DFT results

Formula  Case  Method  Remark  Infrared intensity I⊥ (per cell, field perpendicular to the surface plane) [km/mol]
α-cristobalite SiO2(101) slab bearing 4.9 single silanols (≡Si-OH) per square nanometer of surface  band of the bend of OH bonded to Si (the higher in wavenumber of 2 such; one mode per cell) at the reacting site after the step Mg-O-H* + Hf(NMe2)4 → Mg-O-Hf(NMe2)3* + HNMe2 (earlier: MgCp2 binds at O-H and loses Cp as CpH, then H2O replaces the grafted group's Cp with OH, releasing CpH), computational cell 1.6 nm² in area  GGA-PBEsol  not checked against measurements; the product may have lower forms  24